BEEF-vdW predicts that Cu1 F12 V2 (P-1) (remark: doubtful: it includes the strain energy of another functional's geometry) has a formation energy of -2.52 eV per atom.